Task: estimate the r²SCAN+rVV10//rev-vdW-DF2 result for the reaction (CH3)2NNH2* → N(CH3)2* + NH2* on Ru(0001) precovered with 0.6 cymene per nm² (1.59 nm² cell, cymene: p-cymene) (remark: the same calculation in rev-vdW-DF2 missed its lab check on clean surfaces' barriers; any barrier to entering the layer is left out).
Answer: saddle-point energy with respect to the gaseous reactant -1.30 eV

Q: What does optB88-vdW//rev-vdW-DF2 give for the surface reaction MoO2Br2_ads → MoO2Br_ads + Br_ads on Mo(321) with 16.2 × 10¹⁴ cm⁻² of preadsorbed B (surface cell area 1.11 nm²) (remark: the same calculation in rev-vdW-DF2 missed its lab check on clean surfaces' barriers; the search may have missed a lower arrangement of the layer)?
A: The saddle-point energy with respect to the gaseous reactant is -3.13 eV.